- WS2, sheet: PBE+D3(BJ) ionization energy 5.7 eV
- InGaS2, sheet, two layers, turned 180°, S over a hollow: PBE+D3 (remark: doubtful) ionization energy 6.3 eV
- MoS2, sheet: rev-vdW-DF2 ionization energy 6.1 eV
- AsSbSe$_2$Te, nanosheet, parallel bilayer, Se-on-As stacking: PBE+D3(BJ) (remark: doubtful) ionization energy 5.3 eV
- SnSSe, nanosheet, 180°-twisted bilayer, S-on-Se stacking: HSE03 (remark: doubtful) ionization energy 6.1 eV
- MoSTe, nanosheet, two stacked monolayers, same orientation, tellurium over hollow sites: PBE+D3(BJ) (remark: doubtful) ionization energy 5.9 eV
- ordered InSe$_{0.5}$S$_{0.5}$, nanosheet, 180°-twisted bilayer, Se-on-In stacking: PBE+D3(BJ) (remark: doubtful) ionization energy 6.1 eV
- WSSe, sheet, two layers, parallel, Se over a hollow: HSE06@PBE (remark: doubtful) ionization energy 5.8 eV
- bismuth sulfide (Bi$_2$S$_3$), nanosheet, bilayer, 0° twist, S atop S: revPBE+D3(BJ) ionization energy 6.2 eV
- BiSbSeTe$_2$, nanosheet, 180°-twisted bilayer, Te-on-Se stacking: r2SCAN+rVV10 (remark: doubtful) ionization energy 5.1 eV
- WSeTe, nanosheet: vdW-DF (remark: doubtful) ionization energy 5.6 eV
- SnBiSbTe$_4$, nanosheet, parallel bilayer, Te-on-Sb stacking: PW91 ionization energy 4.9 eV
- indium aluminum oxide (InAlO$_3$), nanosheet: PBE+D3(BJ) (remark: doubtful) ionization energy 7.9 eV
- MoSeTe, nanosheet, parallel bilayer, Te-on-Mo stacking: r²SCAN (remark: doubtful) ionization energy 5.7 eV
- InGaSeTe, sheet, two layers, turned 180°, Se over Te: LAK (remark: doubtful) ionization energy 4.8 eV
- BiSbTe3, sheet, two layers, turned 180°, Te over a deeper Te: HSEsol (remark: doubtful) ionization energy 5.0 eV